{"formula": "La₃Al₄Si₆ (lanthanum aluminum silicide)", "sg": "P3̄m1", "case": "neutral La vacancy (V_La) (12-fold site), 52-atom supercell, referenced to the pure elements", "xc": "HSE06", "remark": "doubtful: it includes the strain energy of another functional's geometry", "formation enthalpy [eV]": 4.15}
{"formula": "Rb₂AsP₂", "sg": "Fmmm", "case": "neutral P-on-As antisite defect (P_As), 50-atom supercell, referenced to the pure elements", "xc": "r²SCAN", "formation enthalpy [eV]": -0.10}
{"formula": "SnGePbSi₅", "sg": "Cm", "case": "neutral Sn-on-Si antisite defect (Sn_Si) (site 3 of 3), 32-atom supercell, referenced to the pure elements", "xc": "r²SCAN", "formation enthalpy [eV]": 0.05}
{"formula": "Mg₄TiSiO₈", "sg": "C2/m", "case": "neutral native O interstitial (Oᵢ), 28-atom supercell, referenced to the pure elements", "xc": "HSE06", "remark": "doubtful: it includes the strain energy of another functional's geometry", "formation enthalpy [eV]": 1.38}
{"formula": "Ga4B3P7", "sg": "Cm", "case": "neutral P vacancy (site 5 of 7), 42-atom cell, from the pure elements", "xc": "HSE06", "remark": "doubtful: it includes the strain energy of another functional's geometry", "formation enthalpy [eV]": 3.15}
{"formula": "VCoSi (vanadium cobalt silicide)", "sg": "P6̄2m", "case": "neutral Si vacancy (Vac_Si) (next to 3 Co and 6 V), 27-atom supercell, referenced to the pure elements", "xc": "PBEsol", "formation enthalpy [eV]": 3.75}
{"formula": "TaIr7", "sg": "Fm-3m", "case": "neutral C interstitial, 32-atom cell, Ta-rich", "xc": "LDA", "remark": "doubtful: it includes the strain energy of another functional's geometry", "formation enthalpy [eV]": 1.49}
{"formula": "CaCuBN", "sg": "P4/nmm", "case": "neutral B vacancy (V_B), 32-atom supercell, referenced to the pure elements", "xc": "PBEsol", "formation enthalpy [eV]": 2.67}
{"formula": "NpPd3", "sg": "Pm-3m", "case": "neutral Pd interstitial, 32-atom cell, Pd-rich", "xc": "LDA", "remark": "doubtful: it includes the strain energy of another functional's geometry", "formation enthalpy [eV]": 1.15}
{"formula": "SnSi₂ (tin silicide)", "sg": "P2/m", "case": "neutral native Sn interstitial (Snᵢ), Si-rich limit, 24-atom supercell", "xc": "HSE06", "remark": "doubtful: it includes the strain energy of another functional's geometry", "formation enthalpy [eV]": 2.72}
{"formula": "intermetallic AuCu₆Ga", "sg": "P6̄m2", "case": "neutral Cu vacancy (V_Cu) (site 1 of 2), 24-atom supercell, referenced to the pure elements", "xc": "r²SCAN", "formation enthalpy [eV]": 0.85}
{"formula": "Hg₁₀SSeTe₈", "sg": "P1", "case": "neutral interstitial O atom (Oᵢ), 40-atom supercell, referenced to the pure elements", "xc": "HSE06", "remark": "doubtful: it includes the strain energy of another functional's geometry", "formation enthalpy [eV]": -0.33}
{"formula": "intermetallic Nb₃Cr", "sg": "Fm3̄m", "case": "neutral Nb-on-Cr antisite defect (Nb_Cr), Nb-rich limit, 32-atom supercell", "xc": "LDA", "remark": "doubtful: it includes the strain energy of another functional's geometry", "formation enthalpy [eV]": -0.09}
{"formula": "intermetallic Zr₂CoNi₉", "sg": "P4/mmm", "case": "neutral Ni vacancy (V_Ni) (site 1 of 4), 48-atom supercell, referenced to the pure elements", "xc": "PET-OMat-S (machine-learned potential)", "formation enthalpy [eV]": 1.78}
{"formula": "intermetallic Ti₂AlSn", "sg": "P4/mmm", "case": "neutral native Al interstitial (Alᵢ), 32-atom supercell, referenced to the pure elements", "xc": "r²SCAN+rVV10", "formation enthalpy [eV]": 3.55}
{"formula": "Au₅SiSb", "sg": "P4/mmm", "case": "neutral interstitial N atom (Nᵢ), 28-atom supercell, referenced to the pure elements", "xc": "LDA", "remark": "doubtful: it includes the strain energy of another functional's geometry", "formation enthalpy [eV]": 1.58}
{"formula": "AgCuSnTe₃ (silver copper tin telluride)", "sg": "P2₁/m", "case": "neutral Te-on-Sn antisite defect (Te_Sn), 24-atom supercell, referenced to the pure elements", "xc": "HSE06", "remark": "doubtful: it includes the strain energy of another functional's geometry", "formation enthalpy [eV]": 0.69}
{"formula": "BaCrNiAs₂ (barium chromium nickel arsenide)", "sg": "I4̄m2", "case": "neutral Ba vacancy (V_Ba), 25-atom supercell, referenced to the pure elements", "xc": "WC", "remark": "doubtful: it includes the strain energy of another functional's geometry", "formation enthalpy [eV]": 2.90}
{"formula": "NaSnGaF₆ (sodium tin gallium fluoride)", "sg": "P312", "case": "neutral F vacancy (V_F), 27-atom supercell, referenced to the pure elements", "xc": "SevenNet-0 (machine-learned potential)", "formation enthalpy [eV]": 3.88}
{"formula": "TaNiSi (tantalum nickel silicide)", "sg": "P6̄2m", "case": "neutral Si vacancy (V_Si) (next to 3 Ni and 6 Ta), 27-atom supercell, referenced to the pure elements", "xc": "r²SCAN+rVV10", "formation enthalpy [eV]": 3.04}
{"formula": "CsO4Br", "sg": "I41/amd", "case": "neutral Br vacancy, 24-atom cell, from the pure elements", "xc": "LDA", "remark": "doubtful: it includes the strain energy of another functional's geometry", "formation enthalpy [eV]": 1.25}
{"formula": "IrPd₃Ni₄Si₈ (iridium palladium nickel silicide)", "sg": "Cm", "case": "neutral Pd vacancy (V_Pd) (next to 2 Ni, 2 Pd and 6 Si), 32-atom supercell, referenced to the pure elements", "xc": "LDA", "remark": "doubtful: it includes the strain energy of another functional's geometry", "formation enthalpy [eV]": 2.42}
{"formula": "ScGaAl₂N₄ (scandium gallium aluminum nitride)", "sg": "Cmmm", "case": "neutral Sc vacancy (V_Sc), 32-atom supercell, referenced to the pure elements", "xc": "r²SCAN", "formation enthalpy [eV]": 8.60}
{"formula": "GaAlNP", "sg": "Pmn2₁", "case": "neutral native Al interstitial (Alᵢ), 32-atom supercell, referenced to the pure elements", "xc": "HSE06", "remark": "doubtful: it includes the strain energy of another functional's geometry", "formation enthalpy [eV]": 3.10}